{"formula": "monoclinic O5OsSrZn", "sg": "C2/c, monoclinic", "xc": "r2SCAN", "remark": "the magnetic order is undecided", "largest atomic moment [μB]": 0.85, "magnetisation [T]": 0.22, "size of the spin polarisation at Fermi level [%]": 100, "lead of parallel spins over the best other order [meV per magnetic atom]": 3.7}
{"formula": "rhombohedral MgO2V", "sg": "R-3m, rhombohedral", "xc": "HSE06", "largest atomic moment [μB]": 2.17, "magnetisation [T]": 0.00, "lead of parallel spins over the best other order [meV per magnetic atom]": -271}